compound; space group; system; theory; remark; result
Ga2SSeTe; Cc; -; r²SCAN; -; minimum atomic pair distance r_min 2.218 Å
ordered Sr0.5Ca0.5O2; C2/m, no. 12; (010) surface plane, 7.1 Å thick; HSE; -; ionization potential (IP) 4.40 eV
SrCa3Rh; R-3m, no. 166; cadmium at the calcium position (Cd_Ca), site fraction 1/21; r²SCAN; -; substitution energy E_sub 0.13 eV
Pd2AuCuSn4; -; (10-10)-cut slab, thickness ≈ 11 Å, Pb substituted for the outermost Sn; HSE; -; WF 3.87 eV
Fe2Ni5; C2/c; (110) surface, 8.0 Å film; r2SCAN+rVV10; -; WF 4.60 eV
BaPbCl4; P4/mmm, no. 123; neutral vacancy on the lead sublattice (V_Pb), 24-atom supercell; GGA-PBEsol; -; "calculated largest energy gap near the Fermi level 3.772 eV; calculated E_LUMO − E_HOMO 0.000 eV"
BaNiO2; P3_121, no. 152; -; r2SCAN+rVV10; -; average electron effective mass 0.76 m_e
MnFeAl2; Fm-3m, no. 225; -; GGA-PBEsol; -; "density of electronic states g(E) within roughly 0.2 eV on either side of the Fermi level 1.152 states/eV per atom; Fermi-surface average of vF 2.189 10⁵ m/s; spin polarization around the Fermi energy -83.39 %; elastic tensor component C11 162.1 GPa; elastic tensor component C12 173.1 GPa; elastic tensor component C44 118.2 GPa"
CrPd3Au2; P2/m, no. 10; cobalt at the palladium position (Co_Pd) (next to 6 Au, 2 Cr and 4 Pd), site fraction 1/12; LDA; doubtful: it includes the strain energy of another functional's geometry; substitution energy E_sub 0.99 eV
Zr5Ru; P4/mmm, no. 123; hafnium at the zirconium position (Hf_Zr) (site 3 of 3), site fraction 1/20; r²SCAN; -; "a 3.261 Å; c-axis length 11.97 Å; average of the 12 shortest interatomic distances from the doping site 3.195 Å; atomic volume change ΔΩ/Ω0 -0.158 %"
Ga2S2Te; R-3m, no. 166; -; HSE06+D3(BJ); -; density of electronic states g(E) within roughly 0.2 eV on either side of the Fermi level 0.185 states/eV per atom
Fr2RbSb; P6_3/mmc, no. 194; (0001) surface plane, 12.0 Å thick; HISS; doubtful: this k-mesh is coarse for a metal; electron affinity χ 1.50 eV
BiSbSeTe2; R-3m, no. 166; two-dimensional (2D) nanosheet, 2 monolayers; HISS+SOC; -; average electron effective mass 0.15 m_e
La4CSe3; P2/c; -; r²SCAN; -; density of electronic states g(E) within roughly 0.4 eV on either side of the Fermi level 0.386 states/eV per atom
Y2Rh2Zn; C2/c, no. 15; (100) surface plane, 4.8 Å thick; r²SCAN; -; WF 2.93 eV
Ti3Pt2NiSi3; Imm2; neutral Si vacancy (next to 2 Ni, 2 Pt and 6 Ti), 36-atom cell; r²SCAN; -; "mean outward displacement of first-shell atoms from the defect site 0.011 Å; maximum change in position of a host atom 0.108 Å"